We ran r2SCAN+rVV10 shifted to the HSE06 gap on monoclinic C8H5F (P2_1, No. 4) and found that its refractive index at long wavelengths is 1.81, its electronic permittivity is 3.26, its refractive index at 589 nm is 1.87, its birefringence at long wavelengths is 0.387, its birefringence at 589 nm is 0.437 and its Abbe number is 18.

When orthorhombic CsWSbO6 (Ima2, No. 46) is calculated with r2SCAN, the elastic constant (C44) is 104 GPa, the elastic constant (C55) is 78.7 GPa and the elastic constant (C66) is 86.1 GPa.

We ran r2SCAN with spin–orbit coupling on tetragonal Li2MgSnS4 (I-4, No. 82) and found that its valence split off energy is 0.078 eV, its valence spin splitting is 0.00 meV and its conduction spin splitting is 0.00 meV.

We ran r2SCAN on cubic La3Ga5O12 (Ia-3d, No. 230) and found that its bulk over shear modulus is 2.11, its longitudinal sound speed is 6.47 km/s, its transverse sound speed is 3.49 km/s, its mean sound speed is 3.89 km/s, its Debye temperature is 497 K and its minimum lattice thermal conductivity is 1.4 W/(m K).

When monoclinic Co7Sb2O12 (C2, No. 5) is calculated with r2SCAN+U, the other spins edge below the valence band top is 0.46 eV and the other spins edge above the conduction band bottom is 0.01 eV.

When rhombohedral CaAgAu4In2 (R-3m, No. 166) is calculated with r2SCAN, the electrons per atom (filled shells, In 5p) is 2.5 and the band centre from the Fermi level (filled shells, In 5p) is -3.40 eV.

We ran r2SCAN on Co2ZnIn5 (P42/m) and found that its electrons per atom (filled shells, Co 3d) is 8.0, its band centre from the Fermi level (filled shells, Co 3d) is -1.75 eV, its electrons per atom (filled shells, Zn 3d) is 10, its band centre from the Fermi level (filled shells, Zn 3d) is -7.65 eV, its electrons per atom (filled shells, In 5s) is 1.2 and its band centre from the Fermi level (filled shells, In 5s) is -5.72 eV.

We ran r2SCAN on HfPdZnAl (F-43m) and found that its nearest neighbours (Hf–Pd) is 2.76 Å, its nearest neighbours (Hf–Zn) is 2.76 Å and its nearest neighbours (Pd–Al) is 2.76 Å.

We ran r2SCAN shifted to the HSE06 gap on Zn2(PO4)(OH) (P-1) and found that its refractive index at 589 nm (at 36° from c) is 1.66, its refractive index at 589 nm (at 52° from a) is 1.69 and its refractive index at 589 nm (at 41° from b) is 1.69.

We ran r2SCAN on Nb6O13 (C2/m) and found that its absorption of a small sphere in water (400 to 700 nm) is 12 μm²/μm³ and its absorption of a small sphere in water (700 to 1350 nm) is 7.7 μm²/μm³.

We ran r2SCAN on orthorhombic CaCoSn2 (Cmcm, No. 63) and found that its electrons per atom (filled shells, Co 3d) is 8.1, its band centre from the Fermi level (filled shells, Co 3d) is -1.41 eV, its electrons per atom (filled shells, Sn 5s) is 1.5, its band centre from the Fermi level (filled shells, Sn 5s) is -7.57 eV, its electrons per atom (filled shells, Sn 5p) is 3.1 and its band centre from the Fermi level (filled shells, Sn 5p) is -3.06 eV.

When BiIn2SbO8 (Cmmm) is calculated with r2SCAN, the hole mass (along a) is 1.4 m_e, the hole mass (along c) is 2.3 m_e and the hole mass (along b) is 2.3 m_e.

When monoclinic Rb3Ta2AsS11 (Cc, No. 9) is calculated with r2SCAN+rVV10, the elastic constant (C44) is 10.2 GPa, the elastic constant (C55) is 13.7 GPa, the elastic constant (C66) is 14.0 GPa, the elastic constant (C15) is -6.3 GPa, the elastic constant (C25) is -1.9 GPa and the elastic constant (C35) is -2.1 GPa.

When triclinic Rb2Bi2O5 (P1, No. 1) is calculated with r2SCAN, the formation energy is -1.32 eV/atom.

When monoclinic Rb2Y2PaS6 (C2/m, No. 12) is calculated with r2SCAN+rVV10, the formation energy is -2.10 eV/atom.

We ran r2SCAN+rVV10 on monoclinic AgH4Te (C2/m, No. 12) and found that its volume is 15.6 Å³/atom.

When monoclinic Cu3AsSe3S (Cm, No. 8) is calculated with r2SCAN, the shear modulus is 28.3 GPa, the Young's modulus is 75.0 GPa, the Poisson ratio is 0.32, the density is 5.40 g/cm³, the hydrostatic bulk modulus is 71.1 GPa and the universal anisotropy index is 0.76.

We ran r2SCAN on monoclinic Sc2Ti4Ge3N3 (C2/c, No. 15) and found that its mean Bader basin volume (Sc) is 10.0 Å³, its mean Bader basin volume (Ti) is 9.6 Å³, its mean Bader basin volume (Ge) is 22.4 Å³ and its mean Bader basin volume (N) is 12.4 Å³.

When monoclinic HfTi4Os (C2/m, No. 12) is calculated with r2SCAN, the nearest neighbours (Ti–Os) is 2.54 Å and the nearest neighbours (Hf–Os) is 2.78 Å.

We ran r2SCAN on monoclinic Zr6C3O2N (C2/m, No. 12) and found that its nearest neighbours (Zr–C) is 2.26 Å, its nearest neighbours (Zr–N) is 2.31 Å and its nearest neighbours (Zr–O) is 2.38 Å.

When NaInTe (Cmcm) is calculated with r2SCAN+rVV10 shifted to the HSE06 gap, the refractive index at long wavelengths is 3.80, the electronic permittivity is 14.4, the refractive index at 589 nm is 2.77, the birefringence at long wavelengths is 2.418, the birefringence at 589 nm is 1.809 and the onset of direct absorption at 1 per μm is 0.46 eV.

When orthorhombic Sc2OSe2 (Ibam, No. 72) is calculated with r2SCAN, the gap slope with pressure is -33.4 meV/GPa, the calculated gap slope with log volume is 3.20 eV, the calculated least direct gap slope with log volume is 2.30 eV and the hydrostatic bulk modulus is 95.8 GPa.

When tetragonal Ti4CuAg (P4/mmm, No. 123) is calculated with r2SCAN, the electrons per atom (filled shells, Ti 3d) is 2.9, the band centre from the Fermi level (filled shells, Ti 3d) is -1.39 eV, the electrons per atom (filled shells, Cu 3d) is 9.7, the band centre from the Fermi level (filled shells, Cu 3d) is -3.55 eV, the electrons per atom (filled shells, Ag 4d) is 9.7 and the band centre from the Fermi level (filled shells, Ag 4d) is -5.39 eV.

When orthorhombic K2SiAs2 (Ibam, No. 72) is calculated with HSE06, the calculated band gap is 1.72 eV.